DFT results

Calculations on Ni6O5(OH)2 (R-3m) with r2SCAN+U+rVV10 yield a bulk modulus of 141 GPa.
With r2SCAN+rVV10, we obtain for LaTeSO6 (C2/m) a V/N of 15.0 Å³/atom.
Calculations on FeRhGa2 (Fm-3m) with DFT (PBEsol) yield a V/N of 12.5 Å³/atom.
Calculations on LaMg₂AsS₅ (Cc, No. 9) with r2SCAN+rVV10 yield a V/N of 20.6 Å³/atom.
With DFT (r2SCAN), we obtain for LaNiMn₂N₃ (lanthanum nickel manganese nitride) (Cmcm, No. 63) a ΔHf of -0.76 eV atom⁻¹.
Calculations on Cu₃BeO₄ (copper beryllium oxide) (P4₂/mmc, No. 131) with hybrid DFT (HSE06) yield a ΔHf of -1.22 eV atom⁻¹.
With HSE06+D3, we obtain for C₂N₄Cl₂ (P2₁/c, No. 14) a magnetic moment per atom of 0.00 μB/atom.
Calculations on Ta3Mn2GaN (Fd-3m) with DFT (r2SCAN) yield a site magnetic moment (max.) of 2.75 Bohr magnetons, a saturation magnetisation μ_0M_s of 0.00 T, an absolute DOS spin polarization at EF of 0.00 % and a ferromagnetic stabilization energy relative to the lowest competing magnetic order of -33 meV per magnetic atom.